Calculated properties

| formula | case | theory | remark | bond dissociation enthalpy at 298 K [kJ/mol] |
|---|---|---|---|---|
| gas-phase reaction Ge(acac)2 → Ge(acac) + acac | acac: acetylacetonato | r2SCAN-D4//PBE0-D3(BJ) | not checked against measurements | 333.2 |